Simulation summary

Sr2La4Bi3O4Te (P4/mmm) by r²SCAN -> cell volume per atom 26.9 Å^3/atom
rock-salt BaO (Fm-3m) by r²SCAN -> K_0 76 GPa [experiment: bulk modulus = 72 GPa (adiabatic)]
ZrNb6 (R-3) by r²SCAN -> logarithmic moment ω_log of the Eliashberg spectral function at the r2SCAN level 7.4 meV, defect-free London length λ_L with the r2SCAN functional 57 nm, clean-limit coherence length (r2SCAN) 6 nm, spread of SC gap Δ(k) over the FS, r2SCAN 16 %, electron–phonon coupling constant times mean square phonon energy in r2SCAN 373 meV²
NaZnGa3As2Se2 (P3m1) by r²SCAN -> net magnetization 0.00 μB per atom
SrThAsP (R3m) by r²SCAN -> ion-clamped dielectric constant (r²SCAN) 11.00
LiMg11HgAu5Al6O24 (P2/m) by r2SCAN+rVV10 -> cell volume per atom 10.2 Å^3/atom
Ti2RuRh (Fm-3m) by GGA-PBEsol -> formation energy per atom -0.73 eV per atom
ordered In0.2Al0.8Sb (I-4), carriers: holes by PBEsol, with HSE06's band energies -> acoustic-phonon contribution to the hole resistivity, to the nearest 5% 25 %, HSE06 valence-band density-of-states mass 0.59 m0
Al2BiSb (I-42d) by r2SCAN+rVV10 -> formation energy per atom -0.10 eV per atom
RaGeAs2 (I-42d) by HSE06+D3 -> cell volume per atom 27.9 Å^3/atom
Re3Al2B (P4132) by r²SCAN -> formation energy per atom -0.08 eV per atom
barium tetraborate (Pmn21), gap: G0W0 by MPB, on r2SCAN with the gap of G0W0@r2SCAN -> shortest anomalous-dispersion wavelength λ_min of a waveguide 441 nm